{"compound": "I4InNaRb2", "space_group": "P2/m", "system": "S atom occupying an I lattice site (next to 2 In, 1 Na and 3 Rb), on 1 of 16 sublattice sites", "method": "N12", "total spin magnetic moment of the cell [μB]": 1, "largest single-site spin moment (m_max) [μB]": 0.171}
{"compound": "AgPtAu2Al4", "space_group": "P21", "method": "r²SCAN", "DOS near EF (about ±0.4 eV) [states/eV per atom]": 0.168}
{"compound": "AlTa2", "system": "(101) thin film, approximately 10 Å thick, with Ga on the outermost Al sites", "method": "v2-sregTM", "DOS near EF (about ±0.2 eV) [states/eV per atom]": 0.794}
{"compound": "LiCu3ZrSe4", "space_group": "P-43m", "method": "GGA-PBEsol", "E_form [eV atom⁻¹]": -0.70}
{"compound": "AlAuSr2", "space_group": "R3m", "system": "neutral antisite Al on the Au sublattice, 52-atom supercell, elemental reference states", "method": "BEEF-vdW", "remark": "doubtful: it includes the strain energy of another functional's geometry", "formation energy E_f [eV]": 1.09}
{"compound": "Hf3Co2Cu2Au", "space_group": "Ama2", "method": "r²SCAN", "average bond length from Cu to its 12 closest atoms [angstrom]": 2.863}
{"compound": "Mn6MoTi5", "system": "(001) thin film, slab thickness ca. 12 Å, Miller indices {110} referred to the underlying cubic lattice", "method": "GGA-PBEsol", "lattice parameter a [angstrom]": 4.163, "b-axis length [angstrom]": 5.876, "average nearest-neighbor distance [angstrom]": 2.501, "vertical height h between the lowest and highest atoms [angstrom]": 10.49}
{"compound": "Ge5Sn3", "space_group": "Fmm2", "system": "Si atom occupying a Ge lattice site (site 2 of 3), on 1 of 20 sublattice sites", "method": "PET-OMat-S (machine-learned potential)", "substitution energy E_sub [eV]": 0.21}
{"compound": "CuS2", "space_group": "Pa-3", "system": "neutral Cu-on-S antisite, 24-atom cell, S-rich", "method": "MACE-MPA-0 (machine-learned potential)", "formation energy E_f [eV]": 1.19}
{"compound": "Fe6GaMn", "space_group": "P-6m2", "method": "GGA-PBEsol", "remark": "doubtful", "E_form [eV atom⁻¹]": -0.05}
{"compound": "α-Cr2Ti", "method": "AM05", "DOS near EF (about ±0.4 eV) [states/eV per atom]": 0.646}
{"compound": "CdZn3Se4", "space_group": "P-4m2", "system": "P substituting for Se (next to 4 Zn), 1 in 16", "method": "PET-OMat-S (machine-learned potential)", "substitution energy E_sub [eV]": 1.40}
{"compound": "Ca3N3Ni4Si4", "space_group": "I4/mmm", "method": "GGA-PBEsol", "DOS near EF (about ±0.4 eV) [states/eV per atom]": 0.267}
{"compound": "W3Au", "space_group": "Pm-3n", "method": "HSE12", "DOS near EF (about ±0.4 eV) [states/eV per atom]": 0.487}
{"compound": "TiAl2", "space_group": "Pmmn", "system": "(100) surface, 6.2 Å film", "method": "TM", "WF [eV]": 3.73}
{"compound": "Ca2La2Ru", "space_group": "P4/mmm", "system": "neutral C interstitial defect, 30 atoms per supercell", "method": "r2SCAN+SOC", "DOS near EF (about ±0.4 eV) [states/eV per atom]": 0.838}
{"compound": "P4Sn3(11-20) surface", "space_group": "R-3m", "system": "film 8.2 angstroms in thickness", "method": "HSE06", "ionization energy [eV]": 4.91}
{"compound": "La2OSe2(100) surface", "space_group": "Cmc21", "system": "film 6.2 angstroms in thickness", "method": "HSE06", "calculated direct gap Eg,dir [eV]": 2.518}
{"compound": "RbSc5Se8", "space_group": "C2/m", "method": "r²SCAN", "mass density [g/cc]": 4.308, "average nearest-neighbor distance [angstrom]": 2.733, "lattice parameter a [angstrom]": 19.98, "b-axis length [angstrom]": 3.896, "lattice constant c [angstrom]": 9.634, "interaxial angle β in the conventional cell [deg]": 104.5}
{"compound": "Al4AsGa4N7", "space_group": "Cm", "system": "B atom occupying an Al lattice site (site 1 of 4), on 1 of 8 sublattice sites", "method": "vdW-DF2", "DOS near EF (about ±0.4 eV) [states/eV per atom]": 0.039}
{"compound": "C14 Be2W", "system": "neutral H interstitial defect, 36-atom host supercell, Be-rich regime", "method": "r²SCAN", "formation energy E_f [eV]": 0.65}
{"compound": "Ru4V3Zn", "space_group": "R-3m", "method": "GGA-PBEsol", "lowest optical-branch frequency at the BZ center (negative for an imaginary mode) [cm⁻¹]": 133.8}
{"compound": "Ag7Cu3", "space_group": "P4/mmm", "method": "PET-MAD-S 1.6 (machine-learned potential)", "remark": "without LO-TO splitting", "highest optical phonon frequency at Γ [cm⁻¹]": 219}
{"compound": "As4B5Ga3N4", "space_group": "Cm", "system": "neutral antisite As on the Ga sublattice (next to 1 N), 32 atoms per supercell", "method": "HSE06", "remark": "doubtful", "DOS near EF (about ±0.4 eV) [states/eV per atom]": 0.062}